- NaSrTiRuO6 in I-4: DFT-r2SCAN crystallographic density Dx 5.13 g cm⁻³, cohesive energy (E_coh) 5.51 eV atom⁻¹
- tetragonal Ti5VNi4 in P4/m, NM calculation: DFT-r2SCAN crystallographic density Dx 6.40 g cm⁻³, cohesive energy (E_coh) 4.97 eV atom⁻¹, Fermi-level density of states 0.779 per eV per atom
- cubic potassium auride (KAu) in Fm-3m: DFT-r2SCAN crystallographic density Dx 5.32 g cm⁻³, cohesive energy (E_coh) 2.38 eV atom⁻¹
- tetragonal indium monoxide (InO) in I4/mmm: DFT-r2SCAN crystallographic density Dx 5.97 g cm⁻³, cohesive energy (E_coh) 4.17 eV atom⁻¹
- Ba3WP4 in Pnma: DFT-r2SCAN crystallographic density Dx 5.06 g cm⁻³, cohesive energy (E_coh) 4.55 eV atom⁻¹
- tetragonal CaMnGe in P4/nmm: DFT-r2SCAN crystallographic density Dx 4.34 g cm⁻³, energy relative to competing phases -93 meV/atom, cohesive energy (E_coh) 3.68 eV atom⁻¹
- triclinic MgWMo2Se6 in P-1, NM calculation: r2SCAN+rVV10 crystallographic density Dx 7.05 g cm⁻³, cohesive energy (E_coh) 4.54 eV atom⁻¹
- monoclinic Ru2WO7 in P21/c: r2SCAN+rVV10 crystallographic density Dx 7.63 g cm⁻³, energy relative to competing phases 59 meV/atom, cohesive energy (E_coh) 5.79 eV atom⁻¹
- orthorhombic K2SrCdSb2 in Pmc21: r2SCAN+rVV10 crystallographic density Dx 4.36 g cm⁻³, energy relative to competing phases -18 meV/atom, cohesive energy (E_coh) 2.57 eV atom⁻¹
- monoclinic BiSc2O5 in C2/c: r2SCAN+rVV10 crystallographic density Dx 5.88 g cm⁻³, energy relative to competing phases 66 meV/atom, cohesive energy (E_coh) 5.97 eV atom⁻¹
- tetragonal Sc2WNiOs4B2 in P4/mbm: DFT-PBEsol crystallographic density Dx 14.25 g cm⁻³, energy relative to competing phases -12 meV/atom, Fermi-level density of states 0.33 per eV per atom
- monoclinic Sc3MoN4 in C2: DFT-r2SCAN crystallographic density Dx 5.44 g cm⁻³, energy relative to competing phases 13 meV/atom, cohesive energy (E_coh) 6.37 eV atom⁻¹
- antiperovskite Ca3SnO in Pm-3m: r2SCAN+rVV10 crystallographic density Dx 3.83 g cm⁻³, energy relative to competing phases -68 meV/atom, cohesive energy (E_coh) 4.44 eV atom⁻¹
- tetragonal PbZr2O2 in I4/mmm: DFT-PBEsol crystallographic density Dx 8.78 g cm⁻³, energy relative to competing phases 93 meV/atom, Fermi-level density of states 0.53 per eV per atom
- orthorhombic Ir2Au3 in Pmmn: DFT-r2SCAN crystallographic density Dx 19.86 g cm⁻³, energy relative to competing phases 30 meV/atom, cohesive energy (E_coh) 4.87 eV atom⁻¹, Fermi-level density of states 0.52 per eV per atom
- orthorhombic NaTaWN4 in Pmn21: DFT-r2SCAN crystallographic density Dx 7.20 g cm⁻³, energy relative to competing phases 45 meV/atom, cohesive energy (E_coh) 5.96 eV atom⁻¹